Calculated properties

a-SiO$_{2}$ (4.1 OH/nm²), reaction O-[C3H9Si]* + Ir(acac)3 → O-Ir(acac)2* + [C3H9Si]acac (Ir(acac)3 = tris(acetylacetonato)iridium) at a full inhibitor layer of (dimethylamino)trimethylsilane (bound by SiMe3(NMe2) + H* → SiC3H9* + C2H7N; 2.8 per nm²), 1.45 nm² supercell, gas pressure 10 Pa / transition-state theory on rev-vdW-DF2//r2SCAN+rVV10 (remark: not checked against measurements; crowded by its periodic images; from a constrained structure, not a true saddle; one patch of a glass that a learned potential made; the final products' energy is unknown; the slab has a lower form; with estimated vibrations) / log₁₀ of the net reaction rate per surface site (s⁻¹) at 150 °C, side reactions ignored: -58.6 / log₁₀ of the net reaction rate per surface site (s⁻¹) at 250 °C, side reactions ignored: -48.3 / log₁₀ of the net reaction rate per surface site (s⁻¹) at 350 °C, side reactions ignored: -41.3